Computed values

HSE06 run on pseudomorphic Al0.25Ga0.75N on GaN(0001), Ga atom (bonded to 1 H at 1.84 Å and 4 N at 1.97 to 2.04 Å; bonded to the added H; 4.2 Å into the Al0.25Ga0.75N from the interface at the Ga face (0001) of GaN) at interstitial H (charge -1; 4.8 Å into the Al0.25Ga0.75N from the interface at the Ga face (0001) of GaN) in a stack (remark: one small model of the interface; the alloy is an ordered stand-in) finished: intrinsic-atomic-orbital (IAO) charge of Ga (ground state) = 0.82 e
rev-vdW-DF2//r²SCAN+rVV10 run on α-cristobalite SiO2(101) with 4.9 single silanols per nm², reaction O-AlH2(NEtMe2)* + O3 → O-AlH(NEtMe2)(OOOH)* (oxidant's insertion; following O-H* + AlH3(NEtMe2) → O-AlH2(NEtMe2)* + H2; the grafted Al is bonded to one O of the surface), 1.63 nm² cell (remark: not checked against measurements) finished: adsorption energy before reaction (negative if bound) = -0.31 eV, reaction energy (from the separated reactants to the product) = -3.78 eV, reaction energy (from the separated reactants to the product, at the best site found) = -3.97 eV